First-principles data

Stillinger-Weber (force field) gives ordered Cd0.25Zn0.75S (No. 156) (under uniaxial strain of +2.4% in the [1-100] direction) a mean atomic volume of 21.1 Å³ per atom.

MACE-MPA-0 (machine-learned potential) predicts that TaMo3N4 (P-3m1) has a mean atomic volume of 10.2 Å³ per atom.